First-principles data

With RPBE on r2SCAN geometries, we obtain for the recoil ejection of H from the surface of H/Cu(111) at a coverage of 27.3 atoms/nm² (hydrogen at the very top of the slab, attached through 3 H–Cu bonds, recoiling perpendicularly outward, 0 K, 0.66 nm² cell) (remark: the same calculation in r2SCAN missed its lab check on differences between elements' cohesive energies) a neutral H removal energy at frozen geometry of 2.17 eV. Calculations on the recoil ejection of GeF from the surface of fluorine-modified germanium (100) (starting surface: clean, p(2×2) asymmetric dimers, amount added: 9.4 atoms/nm²) (GeF pushed outward along the surface normal as a whole, 2 Ge-Ge and 2 Ge-F bonds to the substrate, Ge 1.73 Å under the highest atom, 1.28 nm² surface cell, 0 K) with r2SCAN+rVV10 on r2SCAN geometries (remark: the same calculation in r2SCAN missed its lab check on differences between elements' cohesive energies; may be of another electronic state than r2SCAN's) yield an energy required to fully detach neutral GeF without re-optimisation of either fragment of 5.48 eV. Calculations on the recoil ejection of F from the surface of hydroxylated monoclinic HfO2(001), with 7.6 bridging OH per nm², then modified (OH replaced by F: 0.9 per nm²) (F atom 0.60 Å below the topmost atom, with 2 F-Hf bonds to the surface, recoil along the outward surface normal, 1.06 nm² cell, 0 K) with HSE06 on r2SCAN geometries (remark: not checked against measurements) yield a neutral F removal energy at frozen geometry of 7.06 eV. Calculations on the recoil ejection of AlO from the surface of O/Al(111) at a coverage of 7.3 atoms/nm² (kick along the outward normal to the entire AlO group with the ligands it shares with neighbours, 8 Al–Al, 1 Al–O and 2 O–Al surface bonds, Al 0.70 Å beneath the top atom, cell area 0.83 nm², 0 K) with r2SCAN meta-GGA (remark: this method missed its lab check on differences between elements' cohesive energies) yield an energy required to fully detach neutral AlO without re-optimisation of either fragment of 8.11 eV.